First-principles data

Compound  Symmetry  Theory  Shear modulus [GPa]  Young's modulus [GPa]
CsInTe2  #122  r2SCAN+rVV10  8  21